## zinc substituting for hafnium near the interface of amorphous HfO2 on amorphous In3GaZn2O8, 0.9 Å into the amorphous HfO2 from interface 2, at a site bonded to 8 O
TASK results
remark: one site in one model; the glass itself may hold the carrier; includes a wider rearrangement of the stack; involves a charge at which the stack's own anions bond to each other; not converged with the cell's size; the same calculation in HSE06 missed its lab check
thermodynamic transition level ε(+2/0) relative to the valence band maximum of amorphous In3GaZn2O8: 0.06 eV